When the (010) surface of BaPbHgO2Br2 (Cm) (10.3 Å film) is calculated with HSE06 hybrid DFT, the mean distance to the nearest neighbour is 2.437 Å, the distance between the film's outermost nuclei is 9.420 Å and the shortest distance between two atoms is 1.970 Å. We ran HISS+SOC on the (010) surface of CdSbO2Cl (P21/m) (8.0 Å film) and found that its computed band gap is 3.9 eV. When TaCu2LiSe4 (#111) is calculated with G0W0+BSE, the binding energy of the lowest direct exciton is 0.563 eV. When a Bi atom occupying a vanadium lattice site in VMgO3 (#63) (1 in 8) is calculated with r2SCAN+rVV10, the substitution energy is 5.0 eV. When a neutral Co-on-Al antisite in Mn3Co4Al (I4/mmm) (32-atom cell) is calculated with r2SCAN meta-GGA, the density of states within about 0.4 eV of the Fermi level is 0.692 states/eV per atom, the spin polarisation near the Fermi level is 49.33 %, the net spin moment of the cell is 54.05 μB and the largest spin moment on one atom is 3.108 μB. We ran HISS on an ultrathin sheet of SnI2O6F2 (#4) (2 layers) (remark: doubtful) and found that its electron affinity is 3.0 eV. When a (1 0 1)-oriented Ga5AgMg4 surface (#123) (6.0 Å film) is calculated with SevenNet-0 (machine-learned potential) (remark: doubtful: the cells may differ in a second way, such as a distortion that only some of them made, so their differences needn't come from the stated change), the surface energy is 0.5 J/m². We ran DFT (PBEsol) on a (1 0 0)-oriented MoRbPO5Cl surface (#129) (12.9 Å film) and found that its surface energy is 0.4 J/m². We ran HSE06 hybrid DFT on Sn substituting for P (next to 4 Al) in In2Al3P3As2 (Cm) (11.1% Sn) and found that its computed widest gap near the Fermi level is 1.356 eV and its computed gap between filled and empty levels is 0.000 eV. We ran PBEsol+D3 on Ga8InZn6 (#148) (remark: doubtful: it includes the strain energy of another functional's geometry) and found that its energy of formation is 0.0 eV per atom. We ran DFT (PBEsol) on Al3GaP2As2 (#156) and found that its computed widest gap near the Fermi level is 1.310 eV and its computed gap between filled and empty levels is 1.310 eV. We ran r2SCAN meta-GGA on a neutral Y-on-Pd antisite in YPdAs2 (C2/m) (32-atom cell) (remark: doubtful: the cells may differ in a second way, such as a distortion that only some of them made, so their differences needn't come from the stated change) and found that its density of states within about 0.4 eV of the Fermi level is 0.506 states/eV per atom.